DFT results

formula, space group, system, functional, remark, highest saddle-point energy relative to the substitutional solute [eV]
Ti, P63/mmc, Fe migration by the interstitial mechanism, RPBE on r²SCAN geometries, the same calculation in r2SCAN missed its lab check, 0.87